Q: What does r²SCAN give for the (001) facet of NbPt2Zn (#123) (top layer half a layer of Zn, then Pt)?
A: The outward relaxation of surface Zn atoms relative to the slab center is -0.21 Å.

Task: estimate the RPA+ on HSE06's orbitals result for Hf vacancy migration in monoclinic HfO2 (net charge -4) (remark: not checked against measurements).
Answer: migration barrier for a nearest-neighbor hop of 3.31 Å 2.30 eV

Q: What does HSE06 give for a F_{O} center in Ga2Al2As2O9 (#55) (Wyckoff site 2c, atomic coordinates 0, 0.5, 0)?
A: The (+1/-1) defect level above the top of the valence band is 3.88 eV and the (+1/-1) defect level below the bottom of the conduction band is 1.12 eV.

Q: What does r2SCAN with HSE06 band edges give for a Si_{V} center in Sr2BiV3O11 (#2) (Wyckoff site 2i, x = 0.37, y = 0.58, z = 0.24) (remark: further charges may be stable)?
A: The number of unpaired electrons per defect of charge 0 is 1 and the number of unpaired electrons per defect of charge -1 is 0.00.